At the r2SCAN+rVV10 level, the (11-20) CuZnTe₂ surface (space group P3m1) (4.1 Å thin film) shows an electron work function of 5.47 eV.
At the HSE06 level, a substitutional P impurity at the N site in HfMoN (space group P3m1) (substitution level 1/9) shows an average DOS within approximately ±0.4 eV of the Fermi level of 0.293 states/eV per atom.
At the HSE06 level, a substitutional Au impurity at the Ag site in Mg₂NiAg (space group Fm-3m) (substitution level 1/8) shows an average DOS within approximately ±0.4 eV of the Fermi level of 0.322 states/eV per atom.
At the LDA level, the (110) RhPt₃ surface (space group P4/mmm) (7.8 Å thin film) shows an electron work function of 5.73 eV.
At the SCAN level, Pd4Bi4Te3Se (space group R3) (remark: doubtful: it includes the strain energy of another functional's geometry) shows a ΔHf of -0.35 eV/atom.
According to r2SCAN, HfW₂MoSi₈ (space group Fmmm) has a cell parameter a of 6.472 Å, a lattice parameter b of 6.475 Å and a unit-cell parameter c of 15.99 Å.
At the PBEsol level, the (100) Ir₃Ni surface (space group I4/mmm) (9.4 Å thin film) shows an electron work function of 5.52 eV.
According to r2SCAN, cementite (Fe₃C) has a total magnetic moment per atom of 1.75 μ_B/atom. In the lab, it shows a saturation moment per atom of 1.2 μB (cementite, 291 K, average per Fe atom at 18 C).
At the PBEsol level, a substitutional As impurity at the Al site (next to 9 Al and 3 Mn) in Mn₅Al₈ (space group R3m) (substitution level 1/16) shows an average DOS within approximately ±0.4 eV of the Fermi level of 0.665 states/eV per atom, a DOS spin polarization near EF of -12.09 %, a total spin moment per cell of 1.956 μB and a maximum spin magnetic moment on a single atom of 0.984 μB.
At the PBEsol level, the (110) LaYAuZn surface (space group P4mm) (10.2 Å thin film) shows an average DOS within approximately ±0.2 eV of the Fermi level of 0.937 states/eV per atom.
According to LDA (VWN), W2HfTiSi2Ge6 (space group C2) (remark: doubtful: it includes the strain energy of another functional's geometry) has an alloy formation enthalpy from the C2 parent compounds WTiSiGe₃ and WHfSiGe₃ of 0.804 meV atom⁻¹.
According to rMS-RPBEl, a substitutional As impurity at the Se site in a sheet of Th₂S₂SeH₂ (substitution level 1/4) (remark: doubtful: it includes the strain energy of another functional's geometry) has a substitution energy E_sub of 2.45 eV.
According to r2SCAN+rVV10, Li substituting for W in tetragonal WO3 (space group P4/ncc) (1 in 8) (remark: doubtful: the moment doesn't fit the electron count, so bands are partly filled on this k-mesh) has a total spin moment per cell of 2.481 μB and a maximum spin magnetic moment on a single atom of 0.628 μB.
According to PBEsol, the (100) surface of Mn2AlSi (space group I4/mmm) (5.6 Å film) has an electron work function of 4.62 eV.
According to MACE-MPA-0 (machine-learned potential), a substitutional As impurity at the Nb site in fergusonite YNbO₄ (space group C2/c) (substitution level 1/4) has a substitution energy E_sub of 4.57 eV.
According to TASK, VTe₂H (space group R3m) has a directionally averaged hole effective mass (harmonic mean) of 0.458 m₀.
At the PBEsol level, the (110) Sc₄GeTe₄ surface (space group C2/m) (3.8 Å thin film) shows a specific surface energy of 0.74 J m⁻².
According to vdW-DF-cx, the (100) NiFe surface (space group P4/nmm) (4.9 Å thin film) has a total magnetic moment per atom of 1.66 μ_B/atom.
According to r2SCAN, a substitutional I impurity at the Se site (next to 1 Nb and 2 Se) in a sheet of NbSe₅ (substitution level 1/30) (remark: doubtful) has an electron work function of 4.80 eV.
According to PET-MAD-S 1.6 (machine-learned potential), the (001) Ag₂Te₃ surface (space group Immm) (14.9 Å thin film) has a specific surface energy of 0.19 J m⁻².
According to HISS+SOC, Na2H6PtO6 (space group P-3) has a computed band gap Eg of 5.57 eV.
According to r2SCAN, a thin film exposing the (110) face of IrCoAl₂ (~10 Å thick, outermost Al replaced by Cu) (remark: doubtful) has an electron work function of 4.89 eV.
According to r2SCAN, a substitutional Cd impurity at the Li site in LiBa₂AgP₂ (space group P-6m2) (substitution level 1/4) has a substitution energy E_sub of 1.23 eV.
According to r2SCAN, Co substituting for Ge in α-cristobalite GeO2 (space group P41212) (1 in 8) has a cell parameter a of 5.027 Å, a unit-cell parameter c of 7.097 Å and an average of the 4 shortest interatomic distances from the doping site of 1.779 Å.